Calculated properties

silanol-terminated SiO$_{2}$ (α-cristobalite, (101) face) with 4.9 single ≡Si–OH sites per nm², surface O atom (bonded to 2 Si, and to Mg of the adsorbate; 1.7 Å below the adsorbate-free surface's top heavy atom) beside the adsorbed product of the step O-Mg(C5H5)* + O3 → O-Mg(C5H5O3)* (earlier: MgCp2 binds at O-H and loses Cp as CpH), at a coverage of 0.61/nm² by r2SCAN+rVV10 (remark: the product may have lower forms) -> shortest O–Si bond length 1.65 Å, maximum O–Si bond length 1.66 Å, O–Mg bond length to the adsorbate 2.30 Å